We ran HSE06 on a complex of the C interstitial and an In substitutional in silicon (charge 0, spin 1/2, about Cs symmetry, nucleus: Si with 1 C at 1.83 Å, 3 Si at 2.33 to 2.48 Å and 1 In at 2.74 Å, 1.83 Å from the atom with the most spin) (remark: sensitive to the k-mesh) and found that its atomic spin population (Voronoi partitioning) is 0.011 electrons, its s-orbital spin population in the atom's PAW sphere is -0.004 electrons, its Np↑ − Np↓ in the atom's PAW sphere is -0.012 electrons and its Nd↑ − Nd↓ in the atom's PAW sphere is 0.014 electrons. We ran DD-PBE0 on HSE06 geometries on the N interstitial in alpha-quartz silica (P3_221) (charge 0, spin 1/2, about C1 symmetry, nucleus: Si with 3 O at 1.60 Å and 1 N at 1.74 Å, 2.56 Å from the atom with the most spin) and found that its atomic spin population (Voronoi partitioning) is 0.007 electrons.